First-principles data

With PBEsol+DMFT, we obtain for BaIrNiZn in R3m a largest lasting moment of a d shell in the paramagnet of 0.111 μB, a largest instantaneous moment of a d shell of 0.984 μB and a mass enhancement of the quasiparticles of 1.258.
Calculations on SrNi2Si2 in I4/mmm with PBEsol+DMFT yield a largest lasting moment of a d shell in the paramagnet of 0.059 μB, a largest instantaneous moment of a d shell of 0.970 μB and a mass enhancement of the quasiparticles of 1.151.
Calculations on HfTi2SiC4 in P3m1 with PBEsol+DMFT yield a largest lasting moment of a d shell in the paramagnet of 0.000 μB and a largest instantaneous moment of a d shell of 1.477 μB.
With PBEsol+DMFT, we obtain for TiCo5 in P-62m a largest lasting moment of a d shell in the paramagnet of 0.489 μB, a largest instantaneous moment of a d shell of 1.618 μB and a mass enhancement of the quasiparticles of 1.772.
Calculations on MoCo2 in Immm (biaxially strained by +2% in the (001) plane) with PBEsol+DMFT yield a largest lasting moment of a d shell in the paramagnet of 0.443 μB, a largest instantaneous moment of a d shell of 1.778 μB and a mass enhancement of the quasiparticles of 1.727.
Calculations on orthorhombic Ti3Sn with PBEsol+DMFT yield a largest lasting moment of a d shell in the paramagnet of 0.251 μB, a largest instantaneous moment of a d shell of 1.694 μB and a mass enhancement of the quasiparticles of 1.299.
Calculations on Hf2ZrRh in P4/mmm with PBEsol+DMFT yield a largest lasting moment of a d shell in the paramagnet of 0.094 μB, a largest instantaneous moment of a d shell of 1.231 μB and a mass enhancement of the quasiparticles of 1.025.
With PBEsol+DMFT, we obtain for CoNi5 in P4/mmm a largest lasting moment of a d shell in the paramagnet of 1.169 μB, a largest instantaneous moment of a d shell of 1.731 μB and a mass enhancement of the quasiparticles of 2.404.
With PBEsol+DMFT, we obtain for NbZr2CN2 in Imm2 a largest lasting moment of a d shell in the paramagnet of 0.076 μB, a largest instantaneous moment of a d shell of 1.634 μB and a mass enhancement of the quasiparticles of 1.053.
With PBEsol+DMFT, we obtain for Ta5Rh in P4/mmm a largest lasting moment of a d shell in the paramagnet of 0.000 μB, a largest instantaneous moment of a d shell of 1.258 μB and a mass enhancement of the quasiparticles of 1.013.
Calculations on NbV2C2 in R-3m with PBEsol+DMFT yield a largest lasting moment of a d shell in the paramagnet of 0.126 μB, a largest instantaneous moment of a d shell of 1.771 μB and a mass enhancement of the quasiparticles of 1.204.
Calculations on NbNi2 in I4/mmm with PBEsol+DMFT yield a largest lasting moment of a d shell in the paramagnet of 0.097 μB, a largest instantaneous moment of a d shell of 1.746 μB and a mass enhancement of the quasiparticles of 1.244.
With PBEsol+DMFT, we obtain for Nb3Mo in C2/m a largest lasting moment of a d shell in the paramagnet of 0.086 μB, a largest instantaneous moment of a d shell of 1.740 μB and a mass enhancement of the quasiparticles of 1.103.
With PBEsol+DMFT, we obtain for Zr2TaRh in P4/mmm a largest lasting moment of a d shell in the paramagnet of 0.029 μB, a largest instantaneous moment of a d shell of 1.219 μB and a mass enhancement of the quasiparticles of 1.019.
With PBEsol+DMFT, we obtain for CaAuMnSi2 in I-4m2 a largest lasting moment of a d shell in the paramagnet of 3.218 μB and a largest instantaneous moment of a d shell of 3.419 μB.
Calculations on W2Ti in Cmcm with PBEsol+DMFT yield a largest lasting moment of a d shell in the paramagnet of 0.105 μB, a largest instantaneous moment of a d shell of 1.594 μB and a mass enhancement of the quasiparticles of 1.049.
Calculations on CuNi2AuN in P4/mmm with PBEsol+DMFT yield a largest lasting moment of a d shell in the paramagnet of 0.152 μB, a largest instantaneous moment of a d shell of 1.041 μB and a mass enhancement of the quasiparticles of 1.537.
With PBEsol+DMFT, we obtain for 1T-TiSe2 in P-3m1 (+3.6% uniaxial strain along [11-20]) a largest lasting moment of a d shell in the paramagnet of 0.038 μB, a largest instantaneous moment of a d shell of 1.464 μB and a mass enhancement of the quasiparticles of 1.096.
With PBEsol+DMFT, we obtain for Ti3Pt2Au in P4/mmm a largest lasting moment of a d shell in the paramagnet of 0.295 μB, a largest instantaneous moment of a d shell of 1.642 μB and a mass enhancement of the quasiparticles of 1.227.
With PBEsol+DMFT, we obtain for HfRuCoAl in F-43m a largest lasting moment of a d shell in the paramagnet of 0.034 μB, a largest instantaneous moment of a d shell of 1.400 μB and a mass enhancement of the quasiparticles of 1.230.
With PBEsol+DMFT, we obtain for HfNbSnC in P-3m1 a largest lasting moment of a d shell in the paramagnet of 0.082 μB, a largest instantaneous moment of a d shell of 1.699 μB and a mass enhancement of the quasiparticles of 1.041.
Calculations on LiSr2CuO4 in P4/mmm (in the LiSr2AgO4 lattice) with PBEsol+DMFT yield a largest lasting moment of a d shell in the paramagnet of 0.025 μB and a largest instantaneous moment of a d shell of 0.805 μB.
With PBEsol+DMFT, we obtain for fluorite-type CoSi2 in Fm-3m (+6.75% shear strain between [110] and [001]) a largest lasting moment of a d shell in the paramagnet of 0.061 μB, a largest instantaneous moment of a d shell of 1.271 μB and a mass enhancement of the quasiparticles of 1.102.
With PBEsol+DMFT, we obtain for hexagonal Mn3Ge in P63/mmc a largest lasting moment of a d shell in the paramagnet of 3.087 μB and a largest instantaneous moment of a d shell of 3.370 μB.
Calculations on Rb2MnCl4Br2 in I4/mmm with PBEsol+DMFT yield a largest lasting moment of a d shell in the paramagnet of 3.303 μB and a largest instantaneous moment of a d shell of 3.510 μB.
With PBEsol+DMFT, we obtain for TiSiC2 in R3m a largest lasting moment of a d shell in the paramagnet of 0.036 μB and a largest instantaneous moment of a d shell of 1.463 μB.
With PBEsol+DMFT, we obtain for TaIrNiZn in I-4m2 a largest lasting moment of a d shell in the paramagnet of 0.071 μB, a largest instantaneous moment of a d shell of 1.017 μB and a mass enhancement of the quasiparticles of 1.156.
Calculations on CaRuAl2 in P4/mmm (in the CaRuGa2 lattice) with PBEsol+DMFT yield a largest lasting moment of a d shell in the paramagnet of 0.000 μB, a largest instantaneous moment of a d shell of 1.376 μB and a mass enhancement of the quasiparticles of 1.039.
Calculations on MnP-type NiSi with PBEsol+DMFT yield a largest lasting moment of a d shell in the paramagnet of 0.000 μB, a largest instantaneous moment of a d shell of 0.973 μB and a mass enhancement of the quasiparticles of 1.105.
Calculations on trigonal LiNbO3 ((0001)-plane biaxial strain: +2%, cell clamped out of plane) with PBEsol+DMFT yield a largest lasting moment of a d shell in the paramagnet of 0.014 μB and a largest instantaneous moment of a d shell of 1.361 μB.
With PBEsol+DMFT, we obtain for HfCo2Al in I4/mmm a largest lasting moment of a d shell in the paramagnet of 0.377 μB, a largest instantaneous moment of a d shell of 1.423 μB and a mass enhancement of the quasiparticles of 1.732.
With PBEsol+DMFT, we obtain for Mn2FeGa in F-43m a largest lasting moment of a d shell in the paramagnet of 2.432 μB and a largest instantaneous moment of a d shell of 2.879 μB.